Simulation summary

- reaction Ru(cymene)(chd)(g) + 8 N2H4(g) → Ru(s) + 16 HCN(g) + 19 H2(g), chd: 1,3-cyclohexadiene, cymene: p-cymene: ωB97M-V with measured sublimation enthalpies (remark: this method missed its lab check) enthalpy of reaction at 298 K 14.46 eV
- the reaction Mo(N(CH3)2)4(g) + 8/3 NH3(g) → Mo(s) + 10/3 N2(g) + 8 CH4(g): ωB97M(2) with measured sublimation enthalpies (remark: the same calculation in ωB97M-V missed its lab check) enthalpy of reaction at 298 K -6.09 eV